First-principles data

Task: estimate the r²SCAN+rVV10 result for the reaction SiH2(NEt2)2 → SiH(NEt2)2* + H* (SiH2(NEt2)2 = bis(diethylamino)silane) at a full inhibitor layer of butanethiol (bound by BuSH → C4H9* + S* + ½ H2; 2.7 per nm²) on clean (110) facet of W (1.48 nm² surface unit cell) (remark: the inhibitors move aside, over an unknown barrier).
Answer: net Bader charge of the reacting W atom at the TS 0.13 e, net Bader charge of the reacting Si atom at the TS 2.20 e and net Bader charge of the reacting H atom at the TS -0.48 e

Q: What does r²SCAN+rVV10 give for the reaction H2 → H* + H* (with one H going to the surface's N) on bare tetragonal W2N(001), of the β-Mo2N type (1.46 nm² surface unit cell) (remark: the slab has a lower form)?
A: The net Bader charge of the reacting W atom at the TS is 0.78 e and the net Bader charge of the reacting N atom at the TS is -1.60 e.

Task: estimate the r²SCAN+rVV10 result for the reaction O-H* + WCl5 → O-WCl4* + HCl at a full inhibitor layer of bis(dimethylamino)dimethylsilane (bound by SiMe2(NMe2)2 + H* → SiC4H12N* + C2H7N; 2.1 per nm²) on amorphous SiO2 with 4.1 OH per nm² (1.45 nm² cell) (remark: an unconfirmed saddle; one patch of a glass that a learned potential made; the slab has a lower form).
Answer: net Bader charge of the reacting W atom at the TS 2.40 e and net Bader charge of the reacting Cl atom at the TS -0.29 e

Task: estimate the r²SCAN+rVV10 result for the reaction MoCl5 → MoCl4* + Cl* at a full inhibitor layer of (dimethylamino)trimethylsilane (bound by SiMe3(NMe2) + H* → SiC3H9* + C2H7N; 2.7 per nm²) on amorphous WO3 surface bearing 4.1 OH groups per square nanometer, a model of the native oxide on W metal (1.46 nm² surface unit cell) (remark: an unconfirmed saddle; one patch of a glass that a learned potential made).
Answer: net Bader charge of the reacting W atom at the TS 2.98 e, net Bader charge of the reacting O atom at the TS -0.96 e, net Bader charge of the reacting Mo atom at the TS 2.10 e and net Bader charge of the reacting Cl atom at the TS -0.43 e

Q: What does r²SCAN+rVV10 give for the etch step CH3F(g) → CH2 (on 3 W) + F (on 1 W) + H (on 3 W) (CH3F breaking its C-F bond) on bare WC(0001), ending in W (0.88 nm² cell) (remark: the saddle may be that of another motion)?
A: The Bader charge of the reacting W at the TS is 0.93 e, the Bader charge of the reacting C at the TS is 0.21 e and the Bader charge of the reacting F at the TS is -0.69 e.